crystal; case; method; remark; length of the shortest aluminum–oxygen bond [Å]; distance from Al to its farthest bonded O neighbor [Å]; length of the shortest aluminum–chlorine bond [Å]; distance from Al to its farthest bonded Cl neighbor [Å]
chlorinated α-Al2O3(0001) slab with a terminal Cl density of 5.1 nm⁻² and a bridging OH density of 5.1 nm⁻²; "surface Al atom (bonded to 3 O and 2 Cl; 1.9 Å below the adsorbate-free surface's top heavy atom) beside the adsorbed product of the step O-H* + Zr(NMe2)4 → O-Zr(NMe2)3* + HNMe2, coverage 0.73 per nm²"; r²SCAN+rVV10; the product may have lower forms; 1.77; 2.03; 2.26; 2.31